Computed values

At the r2SCAN+SOC level, MoW3Ge4Si4 [I4mm] (remark: doubtful: it includes the strain energy of another functional's geometry) shows an energy of mixing from WGeSi and MoGeSi in the I4mm structure of -1.262 meV/atom.